First-principles data

SevenNet-0 (machine-learned potential) run on Ag₅Mn₂Sb (space group No. 107) (remark: doubtful: it relaxed to a cell whose proportions differ from the given one's by over 8%; without LO-TO splitting) finished: highest optical phonon frequency at Γ = 217 1/cm
DFT (PBEsol) run on ScCo₂Ga (space group No. 63) (remark: without LO-TO splitting) finished: highest optical phonon frequency at Γ = 317 1/cm
DFT (PBEsol) run on vacancy-ordered double perovskite Cs2TeBr6 (space group Fm-3m) (remark: without LO-TO splitting) finished: highest optical phonon frequency at Γ = 193 1/cm
MACE-MPA-0 (machine-learned potential) run on Rb₂CuNiCl₆ (space group No. 164) (remark: without LO-TO splitting) finished: highest optical phonon frequency at Γ = 260 1/cm
rVV10 run on C₆H₄BrNO (space group No. 4) (remark: without LO-TO splitting) finished: highest optical phonon frequency at Γ = 3147 1/cm
r2SCAN+D3(BJ) run on C30H10F6N2O4S2 (space group P21/c), at 4 GPa (remark: without LO-TO splitting) finished: highest optical phonon frequency at Γ = 3292 1/cm
r2SCAN meta-GGA run on Cu₂NiSn (space group No. 123) (remark: without LO-TO splitting) finished: highest optical phonon frequency at Γ = 223 1/cm
SevenNet-l3i5 (machine-learned potential) run on Hf₃PAs (space group No. 63) (remark: doubtful: it relaxed to a cell whose proportions differ from the given one's by over 8%; without LO-TO splitting) finished: highest optical phonon frequency at Γ = 326 1/cm